Computed values

According to PBEsol, C substituting for Si at the Σ5 (310)[001] symmetric tilt grain boundary in fluorite CoSi2 (1.12 solute atoms per nm²) (remark: not checked against measurements; a lower structure may exist) has a segregation energy at the most favourable site relative to the corresponding bulk CoSi2 site, negative if bound of -1.83 eV.